First-principles data

## K₂NaNbO₄ (space group No. 82)
HSE12s results
computed band-gap energy: 5.70 eV